monoclinic Sr2CaSnTe2Se2 (space group P2/m) (+3.6% shear strain between [001] and [010]) was studied in r2SCAN meta-GGA, where its E_strain equals 3.379 meV per atom and its shear component of the stress tensor equals 0.931 GPa.
Within vdW-DF2, TiS (space group P63/mmc) (-3.6% uniaxial strain along [1-100]) (remark: without LO-TO splitting) is found to have an ω_max(Γ) of 305 cm^-1.
tetragonal Zn5S4Te (space group I-4) was studied in HSE06 hybrid DFT, where its calculated energy band gap equals 2.96 eV.
orthorhombic Hf2ZrTaN4 (space group Pmm2) was studied in r2SCAN+SOC, where its mean atomic volume equals 11.4 Å^3/atom.